compound	system	functional	remark	shortest O–Mo bond [Å]	length of the longest oxygen–molybdenum bond [Å]	substrate–adsorbate bond distance d(O–Al) [Å]
Mo(110), with half a layer of O in threefold hollows (2×1)	surface O atom (bonded to 3 Mo, and to Al of the adsorbate; 0.1 Å above the adsorbate-free surface's top heavy atom) beside intact adsorbed AlMe3, coverage 0.89 per nm²	r2SCAN+rVV10	at best metastable, as a reacted form is lower	2.09	2.16	1.85